Calculated properties

HSE06 on r2SCAN geometries run on amorphous Ga-Zn oxide (Ga:Zn = 2:1), Ga atom (bonded to 5 O; 3.91 Å from the defect) at an O vacancy holding one H (charge +1; as H on metal; the missing O was bonded to 2 Ga and 2 Zn; nearest metals Ga at 1.7 Å, Ga at 2.2 Å, Zn at 2.5 Å, Zn at 2.5 Å and Zn at 2.9 Å) (remark: such values missed their lab check; a learned potential made the glass) finished: quadrupole coupling C_Q of ⁷¹Ga = 29.2 MHz
HSE06 on r2SCAN geometries run on amorphous Ga-Zn oxide (Ga:Zn = 1:1), Ga atom (bonded to 4 O at 1.81 to 1.93 Å), defect-free, quenched sample 3 (remark: such values missed their lab check; a learned potential made the glass) finished: quadrupole coupling C_Q of ⁷¹Ga = -14.3 MHz
r2SCAN meta-GGA run on a-InGaZnO (In:Ga:Zn = 3:1:1), Ga atom (bonded to 4 O at 1.82 to 1.87 Å), defect-free, melt-quenched sample 6 (remark: such values missed their lab check; a learned potential made the glass) finished: quadrupole coupling C_Q of ⁷¹Ga = 16.1 MHz, field-gradient asymmetry η = 0.18
r2SCAN meta-GGA run on amorphous InGaO_x (In/Ga = 1/5), Ga atom (bonded to 4 O; 1.62 Å from the defect) at an O vacancy with one H 3.2 Å away (charge -1; as H on metal; the missing O was bonded to 3 Ga; the metals nearest to the vacant site are Ga at 1.6 Å, In at 1.8 Å, Ga at 2.1 Å, Ga at 3.1 Å and Ga at 3.4 Å) (remark: such values missed their lab check; a learned potential made the glass; metals trap two of the electrons, and in HSE06 such forms are almost never as stable as charge +1) finished: quadrupole coupling C_Q of ⁷¹Ga = -21.2 MHz, field-gradient asymmetry η = 0.56
r2SCAN meta-GGA run on a-InGaZnO (In:Ga:Zn = 1:4:1), Ga atom (bonded to 4 O at 1.84 to 1.90 Å), defect-free, melt-quenched sample 6 (remark: such values missed their lab check; a learned potential made the glass) finished: quadrupole coupling C_Q of ⁷¹Ga = -18.9 MHz, field-gradient asymmetry η = 0.27
HSE06 on r2SCAN geometries run on amorphous Ga-Zn oxide (Ga:Zn = 5:1), Ga atom (bonded to 5 O; 3.32 Å from the defect) at interstitial H (charge -1; as H on metal; nearest metals Ga at 1.5 Å, Ga at 2.5 Å, Ga at 2.8 Å, Ga at 2.9 Å and Ga at 2.9 Å) (remark: such values missed their lab check; a learned potential made the glass; usually not the lowest form at this charge; includes a lasting rearrangement of the glass) finished: quadrupole coupling C_Q of ⁷¹Ga = -23.9 MHz
HSE06 on r2SCAN geometries run on Ga2O3 (amorphous), Ga atom (bonded to 5 O; 3.52 Å from the defect) at interstitial H (charge -1; as H on metal; nearest metals Ga at 1.6 Å, Ga at 2.3 Å, Ga at 3.0 Å, Ga at 3.1 Å and Ga at 3.2 Å) (remark: such values missed their lab check; a learned potential made the glass; usually not the lowest form at this charge) finished: quadrupole coupling C_Q of ⁷¹Ga = -25.7 MHz
HSE06 on r2SCAN geometries run on amorphous In-Ga-Zn oxide (In:Ga:Zn = 2:3:1), Ga atom (bonded to 4 O; 3.10 Å from the defect) at interstitial H (charge +1; as a hydroxyl; nearest metals Ga at 2.5 Å, In at 2.7 Å, In at 2.9 Å, Zn at 3.1 Å and Ga at 3.1 Å) (remark: such values missed their lab check; a learned potential made the glass) finished: quadrupole coupling C_Q of ⁷¹Ga = -10.7 MHz
r2SCAN meta-GGA run on amorphous InGaO_x (In/Ga = 1/2), Ga atom (bonded to 4 O; 3.87 Å from the defect) at interstitial H (charge -1; as H on metal; nearest metals Ga at 1.6 Å, Ga at 2.0 Å, Ga at 2.9 Å, Ga at 3.0 Å and In at 3.1 Å) (remark: such values missed their lab check; a learned potential made the glass; usually not the lowest form at this charge) finished: quadrupole coupling C_Q of ⁷¹Ga = -4.4 MHz, field-gradient asymmetry η = 0.66
HSE06 on r2SCAN geometries run on amorphous In-Ga oxide (In:Ga = 2:1), Ga atom (bonded to 5 O; 3.35 Å from the defect) at an O vacancy (charge +2; the missing O was bonded to 3 In; nearest metals In at 2.3 Å, In at 2.6 Å, Ga at 2.9 Å, In at 3.3 Å and Ga at 3.4 Å) (remark: such values missed their lab check; a learned potential made the glass; the sign means little, as η is near 1) finished: quadrupole coupling C_Q of ⁷¹Ga = -12.6 MHz